Simulation summary

At the G0W0@ωB97X-D3(BJ)//ωB97X-D3(BJ) level, gaseous Nb(NtBu)F2 (name: (tert-butylimido)difluoroniobium) (remark: not checked against measurements) shows a binding energy of occupied level 7 (counted from the highest, with levels of like energy grouped) of 14.1 eV, a binding energy of occupied level 8 (counted from the highest, with levels of like energy grouped) of 14.3 eV, a binding energy of occupied level 9 (counted from the highest, with levels of like energy grouped) of 14.5 eV, a binding energy of occupied level 10 (counted from the highest, with levels of like energy grouped) of 14.8 eV, a binding energy of occupied level 11 (counted from the highest, with levels of like energy grouped) of 15.3 eV and a binding energy of occupied level 12 (counted from the highest, with levels of like energy grouped) of 15.4 eV.
According to G0W0@ωB97X-D3(BJ)//ωB97X-D3(BJ), gaseous MoCp(CO)2(NO) (name: dicarbonyl(cyclopentadienyl)(nitrosyl)molybdenum) (remark: not checked against measurements) has a binding energy of occupied level 7 (counted from the highest, with levels of like energy grouped) of 14.3 eV, a binding energy of occupied level 8 (counted from the highest, with levels of like energy grouped) of 14.6 eV, a binding energy of occupied level 9 (counted from the highest, with levels of like energy grouped) of 15.2 eV, a binding energy of occupied level 10 (counted from the highest, with levels of like energy grouped) of 15.4 eV, a binding energy of occupied level 11 (counted from the highest, with levels of like energy grouped) of 15.6 eV and a binding energy of occupied level 12 (counted from the highest, with levels of like energy grouped) of 16.3 eV.
At the G0W0@ωB97X-D3(BJ)//ωB97X-D3(BJ) level, gaseous VBr (name: vanadium monobromide) (remark: not checked against measurements) shows a binding energy of occupied level 7 (counted from the highest, with levels of like energy grouped) of 10.9 eV and a binding energy of occupied level 8 (counted from the highest, with levels of like energy grouped) of 22.3 eV.
At the G0W0@ωB97X-D3(BJ)//ωB97X-D3(BJ) level, gaseous CrCl2 (name: chromium dichloride) (remark: not checked against measurements) shows a binding energy of occupied level 7 (counted from the highest, with levels of like energy grouped) of 12.6 eV, a binding energy of occupied level 8 (counted from the highest, with levels of like energy grouped) of 12.9 eV, a binding energy of occupied level 9 (counted from the highest, with levels of like energy grouped) of 13.3 eV, a binding energy of occupied level 10 (counted from the highest, with levels of like energy grouped) of 14.0 eV and a binding energy of occupied level 11 (counted from the highest, with levels of like energy grouped) of 24.4 eV.
At the G0W0@ωB97X-D3(BJ)//ωB97X-D3(BJ) level, gaseous NbF4(OiPr) (name: tetrafluoro(isopropoxo)niobium) (remark: not checked against measurements) shows a binding energy of occupied level 7 (counted from the highest, with levels of like energy grouped) of 14.7 eV, a binding energy of occupied level 8 (counted from the highest, with levels of like energy grouped) of 14.8 eV, a binding energy of occupied level 9 (counted from the highest, with levels of like energy grouped) of 15.0 eV, a binding energy of occupied level 10 (counted from the highest, with levels of like energy grouped) of 15.4 eV, a binding energy of occupied level 11 (counted from the highest, with levels of like energy grouped) of 15.7 eV and a binding energy of occupied level 12 (counted from the highest, with levels of like energy grouped) of 15.9 eV.
At the G0W0@ωB97X-D3(BJ)//ωB97X-D3(BJ) level, gaseous ScCl3(NH3) (name: amminetrichloroscandium) (remark: not checked against measurements) shows a binding energy of occupied level 7 (counted from the highest, with levels of like energy grouped) of 23.8 eV, a binding energy of occupied level 8 (counted from the highest, with levels of like energy grouped) of 30.2 eV and a binding energy of occupied level 9 (counted from the highest, with levels of like energy grouped) of 39.8 eV.
At the G0W0@ωB97X-D3(BJ)//ωB97X-D3(BJ) level, gaseous Co(O)H (name: hydridooxocobalt) (remark: not checked against measurements) shows a binding energy of occupied level 7 (counted from the highest, with levels of like energy grouped) of 14.1 eV, a binding energy of occupied level 8 (counted from the highest, with levels of like energy grouped) of 15.1 eV, a binding energy of occupied level 9 (counted from the highest, with levels of like energy grouped) of 15.5 eV, a binding energy of occupied level 10 (counted from the highest, with levels of like energy grouped) of 16.1 eV, a binding energy of occupied level 11 (counted from the highest, with levels of like energy grouped) of 27.7 eV and a binding energy of occupied level 12 (counted from the highest, with levels of like energy grouped) of 30.0 eV.
At the G0W0@ωB97X-D3(BJ)//ωB97X-D3(BJ) level, gaseous ScMe2 (name: dimethylscandium) (remark: not checked against measurements) shows a binding energy of occupied level 7 (counted from the highest, with levels of like energy grouped) of 38.6 eV.
According to G0W0@ωB97X-D3(BJ)//ωB97X-D3(BJ), gaseous NiHBr (name: bromohydridonickel) (remark: not checked against measurements) has a binding energy of occupied level 7 (counted from the highest, with levels of like energy grouped) of 12.2 eV, a binding energy of occupied level 8 (counted from the highest, with levels of like energy grouped) of 13.0 eV, a binding energy of occupied level 9 (counted from the highest, with levels of like energy grouped) of 13.5 eV, a binding energy of occupied level 10 (counted from the highest, with levels of like energy grouped) of 13.7 eV, a binding energy of occupied level 11 (counted from the highest, with levels of like energy grouped) of 14.4 eV and a binding energy of occupied level 12 (counted from the highest, with levels of like energy grouped) of 14.7 eV.
At the G0W0@ωB97X-D3(BJ)//ωB97X-D3(BJ) level, gaseous BF3(OH2) (name: aquatrifluoroboron) shows a binding energy of occupied level 7 (counted from the highest, with levels of like energy grouped) of 18.8 eV.
According to G0W0@ωB97X-D3(BJ)//ωB97X-D3(BJ), gaseous AsH(OiPr)2 (name: diisopropoxyarsine) has a binding energy of occupied level 7 (counted from the highest, with levels of like energy grouped) of 13.1 eV, a binding energy of occupied level 8 (counted from the highest, with levels of like energy grouped) of 13.4 eV, a binding energy of occupied level 9 (counted from the highest, with levels of like energy grouped) of 13.6 eV, a binding energy of occupied level 10 (counted from the highest, with levels of like energy grouped) of 13.8 eV, a binding energy of occupied level 11 (counted from the highest, with levels of like energy grouped) of 14.7 eV and a binding energy of occupied level 12 (counted from the highest, with levels of like energy grouped) of 15.2 eV.
According to G0W0@ωB97X-D3(BJ)//ωB97X-D3(BJ), gaseous LuI2 (name: lutetium diiodide) (remark: not checked against measurements) has a binding energy of occupied level 7 (counted from the highest, with levels of like energy grouped) of 17.5 eV, a binding energy of occupied level 8 (counted from the highest, with levels of like energy grouped) of 20.4 eV, a binding energy of occupied level 9 (counted from the highest, with levels of like energy grouped) of 20.6 eV, a binding energy of occupied level 10 (counted from the highest, with levels of like energy grouped) of 37.1 eV and a binding energy of occupied level 11 (counted from the highest, with levels of like energy grouped) of 37.5 eV.
At the G0W0@ωB97X-D3(BJ)//ωB97X-D3(BJ) level, gaseous IrCp(CO)(PF3) (name: carbonyl(cyclopentadienyl)(trifluorophosphine)iridium) (remark: not checked against measurements) shows a binding energy of occupied level 7 (counted from the highest, with levels of like energy grouped) of 13.2 eV, a binding energy of occupied level 8 (counted from the highest, with levels of like energy grouped) of 13.8 eV, a binding energy of occupied level 9 (counted from the highest, with levels of like energy grouped) of 14.1 eV, a binding energy of occupied level 10 (counted from the highest, with levels of like energy grouped) of 14.8 eV, a binding energy of occupied level 11 (counted from the highest, with levels of like energy grouped) of 15.1 eV and a binding energy of occupied level 12 (counted from the highest, with levels of like energy grouped) of 15.1 eV.
At the G0W0@ωB97X-D3(BJ)//ωB97X-D3(BJ) level, gaseous MoBr3 (name: molybdenum tribromide) (remark: not checked against measurements) shows a binding energy of occupied level 7 (counted from the highest, with levels of like energy grouped) of 12.6 eV, a binding energy of occupied level 8 (counted from the highest, with levels of like energy grouped) of 12.9 eV, a binding energy of occupied level 9 (counted from the highest, with levels of like energy grouped) of 13.0 eV, a binding energy of occupied level 10 (counted from the highest, with levels of like energy grouped) of 13.2 eV and a binding energy of occupied level 11 (counted from the highest, with levels of like energy grouped) of 24.2 eV.